Computed values

HSE run on ordered Sn0.4Si0.1Ge0.5 in Cm, #8, In_Sn (site 2 of 4), substituted fraction x = 1/12 finished: substitution energy = 0.29 eV
r2SCAN+SOC run on Ba2CuZn3Sn4 in C222, Ge substituting for Sn (site 1 of 3), 1 in 12 finished: D(E) averaged from about 0.4 eV below to about 0.4 eV above E_F = 0.317 states/eV per atom
DFT-LDA run on RhPt3 in P4/mmm, Pd substituting for Pt (site 1 of 2), under +2.4% of biaxial strain in the (001) plane, 1 in 24 finished: D(E) averaged from about 0.4 eV below to about 0.4 eV above E_F = 1.604 states/eV per atom
SevenNet-l3i5 (machine-learned potential) run on (1 0 0)-oriented LaPdNiGe2 surface in P4/nmm, #129, thickness t = 6.3 Å finished: surface energy = 0.94 J/m²